At the PBE0-D3(BJ)/SMD//B3LYP-D4 level, the H$_3$PO$_4$-aided aqueous reaction of water with the SiCN model cluster Si(CH$_3$)(NH$_2$)$_2$-NHSiH$_3$ that breaks the Si–N bond (3 additional explicit H₂O, etchant at 1 mol L⁻¹, associative reaction path) (remark: this method missed its lab check) shows a ΔG(INT3, adduct) vs. separated reactants at 25 °C of -31.7 kJ/mol, a free energy of the Si–N bond-breaking transition state TS4 relative to the isolated reactants at 25 °C of -17.7 kJ/mol and a ΔG of the product complex vs. separated reactants (25 °C) of -79.3 kJ/mol.

According to ωB97M-V/SMD//B3LYP-D4, the aqueous cleavage of the Ge-O bond of Ge(OH)3-OSiH3 (a cluster model of SiGe's oxide) by H2SO4 (3 further explicit waters, etchant at 1 mol/L, its parts already together, associative path) (remark: this method missed its lab check) has a ΔG(INT3, adduct) vs. separated reactants at 25 °C of 29.2 kJ/mol, a free energy of the Ge–O bond-breaking transition state TS4 relative to the isolated reactants at 25 °C of 40.9 kJ/mol and a ΔG of the product complex vs. separated reactants (25 °C) of 38.2 kJ/mol.

According to ωB97M-V/C-PCM//B3LYP-D4, the aqueous etch step in which H2O, aided by ethylenediamine (en), breaks the Si-O bond of the SiO$_2$ model cluster SiF$_3$-OSi(OH)$_3$ (3 additional explicit H₂O, etchant at 1 mol L⁻¹, associative reaction path) (remark: this method missed its lab check) has a ΔG(INT3, adduct) vs. separated reactants at 25 °C of -52.5 kJ/mol, a free-energy change at 25 °C on going from the separated reactants to the fourth transition state (in which Si–O breaks and H is transferred) of -20.3 kJ/mol and a ΔG of the product complex vs. separated reactants (25 °C) of -43.5 kJ/mol.

According to r2SCAN-D4/SMD//B3LYP-D4, the aqueous cleavage of the Si-N bond of Si(NH2)2F-NHSiH3 (a cluster model of silicon nitride) by water (helped by F⁻) (3 further explicit waters, etchant at 1 mol/L, associative path) (remark: this method missed its lab check) has a ΔG(INT3, adduct) vs. separated reactants at 25 °C of 24.3 kJ/mol, a free energy of the Si–N bond-breaking transition state TS4 relative to the isolated reactants at 25 °C of 29.4 kJ/mol and a ΔG of the product complex vs. separated reactants (25 °C) of -45.9 kJ/mol.

At the PBE0-D3(BJ)/SMD//B3LYP-D4 level, the aqueous cleavage of the Hf-N bond of Hf(NH2)3-NHHf(NH2)3 (a cluster model of a nitrogen-rich nitride of Hf) by H3PO4 (3 added explicit waters, c(etchant) = 1 mol/L, via initial addition of the new group to the metal) (remark: this method missed its lab check; includes the metal's uptake of water; the metal may hold too few waters; forms with a further bridge, which can be much lower, were left out) shows a relative Gibbs energy of IM3 (bond unbroken, new non-aqua ligand on the metal center, separated reactants = 0, 25 °C) of -580.2 kJ/mol, a ΔG(TS4) vs. separated reactants (H transfer, 25 °C) of -554.0 kJ/mol, a Gibbs energy of the fourth intermediate relative to the separated reactants (with the bond whole and a new group other than water on the metal, 25 °C) of -558.1 kJ/mol, a ΔG(TS5, Hf-N breaking) at 25 °C relative to separated reactants of -506.7 kJ/mol and a ΔG of the product complex vs. separated reactants (25 °C) of -538.8 kJ/mol.

According to DLPNO-CCSD(T)/CBS//B3LYP-D4 plus ωB97M-V/SMD solvation, the nucleophilic cleavage by F⁻ of the Si–N bond in the Si(NHSiH$_3$)F$_2$-NHSiH$_3$ cluster model of Si3N4 in aqueous media (3 additional explicit H₂O, etchant at 1 mol L⁻¹, associative reaction path) (remark: this method missed its lab check) has a ΔG(INT3, adduct) vs. separated reactants at 25 °C of 12.4 kJ/mol, a free energy of the Si–N bond-breaking transition state TS4 relative to the isolated reactants at 25 °C of 15.7 kJ/mol and a ΔG of the product complex vs. separated reactants (25 °C) of -29.6 kJ/mol.

At the ωB97M-V/SMD//B3LYP-D4 level, the aqueous cleavage of the Si-N bond of Si(OH)3-NHSiH3 (a cluster model of silicon nitride) by HO2⁻ (keeping its O-O bond) (3 additional explicit H₂O, etchant at 1 mol L⁻¹, associative reaction path) (remark: this method missed its lab check) shows a ΔG(INT3, adduct) vs. separated reactants at 25 °C of 19.0 kJ/mol and a ΔG of the product complex vs. separated reactants (25 °C) of -24.0 kJ/mol.

At the PBE0-D3(BJ)/SMD//B3LYP-D4 level, the aqueous reaction of HF with Si(NH$_2$)$_2$F–NHSiH$_3$ (a molecular model of silicon nitride) to cleave the Si–N linkage (3 additional explicit H₂O, etchant at 1 mol L⁻¹, associative reaction path) (remark: this method missed its lab check) shows a ΔG(INT3, adduct) vs. separated reactants at 25 °C of -76.4 kJ/mol, a ΔG of adduct intermediate IM4 with respect to the separate reactants at 25 °C of -35.6 kJ/mol, a ΔG(TS5) vs. separated reactants (H transfer, 25 °C) of -31.7 kJ/mol, a Gibbs free energy of the fifth intermediate (adduct) relative to the separated reactants at 25 °C of -42.1 kJ/mol, a Gibbs free energy of TS6 (Si-N bond cleavage) relative to the separated reactants at 25 °C of -24.7 kJ/mol and a ΔG of the product complex vs. separated reactants (25 °C) of -100.0 kJ/mol.

At the r2SCAN-D4/SMD//B3LYP-D4 level, the aqueous reaction of HCl with SiF$_3$–N(SiH$_3$)$_2$ (a molecular model of silicon nitride) to cleave the Si–N linkage (3 additional explicit water molecules, 1 M preassociated etchant, associative pathway) (remark: this method missed its lab check) shows a ΔG(INT3, adduct) vs. separated reactants at 25 °C of 14.0 kJ/mol, a Gibbs energy of the fourth transition state relative to the separated reactants (Si-Cl forms and H transfer, 25 °C) of 51.9 kJ/mol, a ΔG of adduct intermediate IM4 with respect to the separate reactants at 25 °C of 38.1 kJ/mol, a ΔG(TS5, Si-N breaking) at 25 °C relative to separated reactants of 46.3 kJ/mol and a ΔG of the product complex vs. separated reactants (25 °C) of 12.1 kJ/mol.

At the ωB97M-V/C-PCM//B3LYP-D4 level, NH$_3$ attack on a Si(OSiH$_3$)F$_2$-OSiH$_3$ cluster representing SiO$_2$ with Si–O bond rupture in aqueous medium (3 additional explicit H₂O, etchant at 1 mol L⁻¹, associative reaction path) (remark: this method missed its lab check) shows a ΔG(INT3, adduct) vs. separated reactants at 25 °C of 46.2 kJ/mol, a free energy of the Si–O bond-breaking transition state TS4 relative to the isolated reactants at 25 °C of 50.6 kJ/mol and a ΔG of the product complex vs. separated reactants (25 °C) of 28.8 kJ/mol.

At the ωB97M-V/C-PCM//B3LYP-D4 level, the aqueous cleavage of the Si-N bond of Si(OH)3-NH2 (a cluster model of silicon nitride) by F⁻ (3 further explicit waters, etchant at 1 mol/L, associative path) (remark: this method missed its lab check) shows a ΔG(INT3, adduct) vs. separated reactants at 25 °C of 11.9 kJ/mol, a free energy of the Si–N bond-breaking transition state TS4 relative to the isolated reactants at 25 °C of 16.1 kJ/mol and a ΔG of the product complex vs. separated reactants (25 °C) of -22.9 kJ/mol.

At the PBE0-D3(BJ)/SMD//B3LYP-D4 level, the reaction of the SiO$_2$ model cluster SiF$_3$-OSi(OH)$_3$ with OH⁻ and N(CH$_3$)$_4$⁺ in water that breaks the Si–O bond (3 additional explicit water molecules, 1 M preassociated etchant, associative pathway) (remark: this method missed its lab check) shows a ΔG(INT3, adduct) vs. separated reactants at 25 °C of -32.6 kJ/mol and a ΔG of the product complex vs. separated reactants (25 °C) of -83.4 kJ/mol.